DFT results

formula, symmetry, method, lowest q = 0 optical phonon frequency ν_opt (minus sign if imaginary) [cm⁻¹]
ordered CoNiGe0.5Si1.5, No. 6, PET-OMat-S (machine-learned potential), 131.0